DFT results

| formula | symmetry | functional | remark | result |
|---|---|---|---|---|
| (331) Heusler GaIr<sub>2</sub>Mn surface | - | r2SCAN | - | workfunction 4.89 eV |
| Tb(SO3)Cl | Pnma | HSE06 | 4f levels left out | calculated E<sub>g</sub> (direct) 6.40 eV |
| Ta4MoC4 | I4/m | r2SCAN, for its lowest face | - | surface formation energy per unit area 2.05 J m-2; work function 3.72 eV |
| F<sub>3</sub>Ga<sub>4</sub>Ge<sub>2</sub>HO<sub>9</sub> | Pc | r2SCAN | - | hole polaron level above the VBM 2.29 eV; energy gain upon hole self-trapping 0.913 eV |